Simulation summary

## β-Si<sub>3</sub>N<sub>4</sub> [P6<sub>3</sub>/m]
PET-OMat-S (machine-learned potential) results
lowest zone-center optical phonon frequency (negative if imaginary): 177.8 cm⁻¹

## Al<sub>4</sub>Se<sub>3</sub>S [P3m1], -1.5% biaxial strain in the (0001) plane
PET-OMAD-S+D3(BJ) (machine-learned potential) results
lowest zone-center optical phonon frequency (negative if imaginary): 30.11 cm⁻¹

## Ge<sub>7</sub>Si [P3m1]
SevenNet-0 (machine-learned potential) results
lowest zone-center optical phonon frequency (negative if imaginary): 40.74 cm⁻¹

## Ta3NbNi8 [P3m1]
PET-OMat-S (machine-learned potential) results
lowest zone-center optical phonon frequency (negative if imaginary): 57.69 cm⁻¹

## Tl3SbTe3 [R3m]
PET-MAD-S 1.6 (machine-learned potential) results
lowest zone-center optical phonon frequency (negative if imaginary): 19.66 cm⁻¹

## MoZrS<sub>4</sub> [P-6m2], -0.8% biaxial strain in the (0001) plane
DFT (LDA) results
lowest zone-center optical phonon frequency (negative if imaginary): 25.99 cm⁻¹

## lithium niobite (NbLiO<sub>2</sub>), -2% biaxial strain in the (11-20) plane
DFT-PBEsol results
lowest zone-center optical phonon frequency (negative if imaginary): 78.07 cm⁻¹
mean electronic dielectric constant ε<sub>∞</sub>: 8.640
directionally averaged long-wavelength refractive index: 2.939

## GeSe, sheet, +1% biaxial strain in its plane
PW91 results
lowest zone-center optical phonon frequency (negative if imaginary): 68.84 cm⁻¹

## Zr4BNS2 [P-3m1, #164]
PET-OMat-S (machine-learned potential) results
lowest zone-center optical phonon frequency (negative if imaginary): 95.65 cm⁻¹

## ZnAu<sub>6</sub>Mg [P4/mmm]
PET-OMAD-S (machine-learned potential) results
lowest zone-center optical phonon frequency (negative if imaginary): 50.83 cm⁻¹

## PbSn [P63/mmc]
PET-MAD-S 1.6 (machine-learned potential) results
lowest zone-center optical phonon frequency (negative if imaginary): 40.02 cm⁻¹

## GeTe, nanosheet, +1% biaxial strain in its plane
DFT-PBEsol results
lowest zone-center optical phonon frequency (negative if imaginary): 55.58 cm⁻¹